DFT results

Calculations on α′-Ag<sub>3</sub>In (space group Pm-3m) with PBEsol+SOC yield an electronic DOS in a window of about ±0.2 eV centered on the Fermi energy of 0.287 states/eV per atom and a Fermi-surface average of v<sub>F</sub> of 12.40 10⁵ m/s.

Calculations on the (11-20) facet of Al1 Ga1 O3 (space group R3m) (t<sub>film</sub> = 9.2 Å) with TPSS yield an electron affinity χ of 4.3 eV.

Calculations on a neutral B interstitial defect in L12 Mg<sub>3</sub>In (supercell of 32 atoms) with DFT-PBEsol yield a maximum change in position of a host atom of 0.073 Å.

With LAK, we obtain for a 2D sheet of ordered W<sub>0.5</sub>Mo<sub>0.5</sub>O<sub>3</sub> (space group Pmc2<sub>1</sub>) (layer count 1) (remark: doubtful: it includes the strain energy of another functional's geometry) a heat of formation of -2.2 eV/atom.

Calculations on the (11-20) surface of PbSnSSe (space group R3m) (10.7 Å film) with r2SCAN+rVV10 yield an E<sub>vac</sub> − E<sub>VBM</sub> of 4.4 eV.

Calculations on the (100) surface of Cu5Al (space group C2/m) (6.3 Å film) with DFT-PBE yield a vacuum work function of 4.8 eV.

Calculations on a (11-20) film of InGaAlAs3 (about 8 Å thick (on the ordered crystal's own axes), with P for the outermost As) with DFT (LDA) yield an E<sub>vac</sub> − E<sub>VBM</sub> of 5.4 eV.

With PBE+D3(BJ), we obtain for the (10-10) surface of Cu2Al3 (space group P-3m1) (10.8 Å film) a theoretical band gap of 0.0 eV.

Calculations on a 2D sheet of Bi5 Sb1 Te9 (space group Cm) (layer count 2) with PET-OMat-S+D3(BJ) (machine-learned potential) yield a cleaving energy of 0.4 J/m².

Calculations on a substitutional Au impurity at the Mg site (site 3 of 3) in Mg5 O6 Zn1 (space group C2/m) (doped with 10% gold) with HSE06@PBE (remark: doubtful) yield a theoretical largest gap near E<sub>F</sub> of 1.537 eV.

With PW91, we obtain for ordered In<sub>1.5</sub>Al<sub>0.5</sub>O<sub>3</sub> (space group R3) (remark: doubtful: it includes the strain energy of another functional's geometry) a heat of formation of -1.9 eV/atom.

With DFT (LDA), we obtain for the (100) facet of epsilon-dititanium nitride (space group P4<sub>2</sub>/mnm) (t<sub>film</sub> = 5.0 Å) a vacuum work function of 2.8 eV.

Calculations on the (010) facet of ordered Co<sub>2</sub>Si<sub>0.5</sub>Ge<sub>0.5</sub> (space group P2<sub>1</sub>/m) (t<sub>film</sub> = 3.7 Å) with DFT-PBEsol yield an electronic DOS in a window of about ±0.2 eV centered on the Fermi energy of 1.322 states/eV per atom, a spin polarisation near the Fermi level of -50.91 % and a largest single-site spin moment (m<sub>max</sub>) of 1.369 μB.

With DFT-PBE, we obtain for a substitutional Pd impurity at the Au site (site 3 of 3) in Au3 Cu4 In1 Sn4 (space group P4mm) (sublattice concentration 1/6) an electronic DOS in a window of about ±0.4 eV centered on the Fermi energy of 0.359 states/eV per atom.

Calculations on the (11-20) facet of ordered In<sub>0.5</sub>Al<sub>0.5</sub>N (space group P3m1) (t<sub>film</sub> = 6.6 Å) with PET-MAD-S 1.6+D3(BJ) (machine-learned potential) yield a surface formation energy of 1.8 J/m².

With DFT-r2SCAN, we obtain for the (110) facet of rock-salt silver chloride (t<sub>film</sub> = 11.9 Å) an E<sub>vac</sub> − E<sub>VBM</sub> of 5.9 eV. Measurements on AgCl (Fm-3m) find an ionisation energy of 7.55 eV (UPS).

Calculations on the (110) surface of zinc-blende AlAs (space group F-43m) (4.1 Å film) with HSE06@PBE yield a theoretical band gap of 2.7 eV. Experiment gives bulk AlAs (F-43m) a band gap of 2.15 eV (300 K).

With AM05, we obtain for a substitutional S impurity at the N site in Mg2 N2 Sr1 (space group P-3m1) (sublattice concentration 1/12) (remark: doubtful) a total spin magnetic moment of the cell of 0.188 μB and a largest single-site spin moment (m<sub>max</sub>) of 0.009 μB.

Calculations on Mo2 Nb1 O8 V1 (space group Pmmm) with DFT-PBE (remark: doubtful) yield an electronic DOS in a window of about ±0.4 eV centered on the Fermi energy of 0.576 states/eV per atom.

Calculations on a thin film exposing the (110) face of Co1 Mo1 Si1 (thickness ≈ 8 Å, indices referred to the ordered cell, Ti substituted for the outermost Co) with DFT-PBE yield a vacuum work function of 3.8 eV.

With PET-MAD-S 1.6 (machine-learned potential), we obtain for a substitutional Cl impurity at the Se site in a sheet of Ge1 Sb2 Se1 Te3 (sublattice concentration 1/4) a substitution energy of -0.9 eV.

With DFT (LDA), we obtain for the (010) facet of As6 Ga1 In5 (space group Cm) (t<sub>film</sub> = 13.0 Å) an E<sub>vac</sub> − E<sub>VBM</sub> of 5.0 eV.

With rev-vdW-DF2, we obtain for the (11-20) facet of In2 P2 Sr1 (space group P6<sub>3</sub>/mmc) (t<sub>film</sub> = 8.3 Å) an E<sub>vac</sub> − E<sub>VBM</sub> of 3.8 eV.

With PBEsol+D3(BJ), we obtain for Sn3Si2GeO12 (space group P2) (remark: doubtful: it includes the strain energy of another functional's geometry) an energy relative to the composition-weighted average of SnSiO<sub>4</sub> and SnGeO<sub>4</sub> in their P2 forms of -22.19 meV atom⁻¹.